RPBE//rev-vdW-DF2 gives CH2OH/Ru(10-15) with 1.8 preadsorbed C6H5C2H5 per nm² (1.69 nm² cell, PhEt: ethylbenzene) (remark: the same calculation in rev-vdW-DF2 missed its lab check on clean surfaces; the clean surface's cell may differ in width) a ΔE_ads relative to the clean surface (positive = weaker adsorption) of 0.32 eV.